Simulation summary

1. CoPtSe4 (cobalt platinum selenide) (P2/m, No. 10): rVV10 bulk elastic modulus 62 GPa
2. Nb4GeC2Sb (P-6m2): DFT-PBEsol bulk elastic modulus 196 GPa
3. LiCaIrH6 (lithium calcium iridium hydride) (F-43m, No. 216): N12 bulk elastic modulus 50 GPa
4. Nb3VCN2 (Immm, No. 71): DFT-PBEsol bulk elastic modulus 281 GPa